We ran r2SCAN+U, with independent particles on CuV2O6 in P-1 (gap: own, wavelength: 365, period: 100, width: 30, height: 150) and found that its film's refractive index n at 365 nm is 2.88 and its film's extinction coefficient k at 365 nm is 0.73.

We ran DFT (r2SCAN) on Hf2O(AsO4)2 in C2/m and found that its net moment is 0.00 μB per atom.